Calculated properties

DFT (r2SCAN) gives the hydrogen–germanium complex (H_i–Ge_Ga) in α-GaN (charge 0, Cs symmetry, local vibrational mode: the highest of 3, mainly a stretch of Ge-H) a harmonic frequency shift on replacing the defect's hydrogen with deuterium of -487.1 cm^-1 and a ratio of harmonic wavenumbers before and after replacing the H atom in the defect with deuterium of 1.396.